Computed values

crystal; symmetry; system; functional; remark; result
TaNb4VC3; P3m1; neutral Ta-on-V antisite, 36-atom cell; optB88-vdW; -; density of states within about 0.4 eV of the Fermi level 0.501 states/eV per atom
trigonal Mo2N4RuTi; P-3m1, #164; substitutional S impurity at the N site (S_N) (next to 3 Mo and 3 Ru), 1-in-16 replacement; r²SCAN+rVV10; -; density of states within about 0.4 eV of the Fermi level 0.587 states/eV per atom
CsCl-type ruthenium monosilicide; Pm-3m, #221; substitutional Pd impurity at the Ru site (Pd_Ru), 1-in-16 replacement; r²SCAN+SOC; -; density of states within about 0.4 eV of the Fermi level 0.281 states/eV per atom
tetragonal Mo6NbW; P4/mmm, #123; substitutional Bi impurity at the W site (Bi_W), 1-in-4 replacement; HISS; -; density of states within about 0.4 eV of the Fermi level 0.391 states/eV per atom
2H-NbSe2; P63/mmc; P substituting for Se, 1 in 36; rVV10; doubtful: the cells may differ in a second way, such as a distortion that only some of them made, so their differences needn't come from the stated change; density of states within about 0.4 eV of the Fermi level 0.656 states/eV per atom
MnRhAsO; P4/nmm; Cl substituting for O, 1 in 8; HSE06 hybrid DFT; -; "density of states within about 0.4 eV of the Fermi level 0.102 states/eV per atom; spin polarisation near the Fermi level 0.41 %; net spin moment of the cell 0.202 μB; largest spin moment on one atom 4.197 μB"
Cu9Zn2Ge; P4/mmm; neutral Zn-on-Ge antisite, 48-atom cell; r²SCAN+D3(BJ)-ATM; -; density of states within about 0.4 eV of the Fermi level 0.287 states/eV per atom
A7 elemental antimony; -; Li on a lattice site (Li_Sb), 1-in-32 replacement; HSE06 hybrid DFT; -; density of states within about 0.4 eV of the Fermi level 0.204 states/eV per atom